Computed values

tetragonal thallium indium ditelluride
functional: PBEsol, with HSE06's band energies
percentage of hole resistivity due to acoustic phonon scattering (rounded to the nearest 5%): 5 %
hole transport relaxation time τ_h: 19 fs
c-axis hole mobility (tetragonal, trigonal or hexagonal crystal): 35 cm2/V·s
hole mobility μ_h along the most favorable axis, calculated with full matrix elements: 110 cm2/V·s
absolute value of the Seebeck coefficient S at p = 10¹⁸ cm⁻³ (p-type, same model): 420 μV K⁻¹
hole density-of-states effective mass (HSE06 bands): 0.51 mₑ